{"compound": "adsorbate-free β-Si3N4(0001)", "system": "surface N atom (bonded to 2 Si, and to B of the adsorbate; 0.3 Å below the adsorbate-free surface's top heavy atom) beside reacted BCl3 (split into BCl2 (on N and Si) and Cl (on Si)), at a coverage of 0.67/nm²", "method": "r²SCAN+rVV10", "remark": "the surface is metastable, as it has a lower form; other products may be lower", "shortest N–Si bond length [Å]": 1.75, "largest bond length d(N–Si) [Å]": 1.76, "length of the N-B bond to the adsorbed species [Å]": 1.39}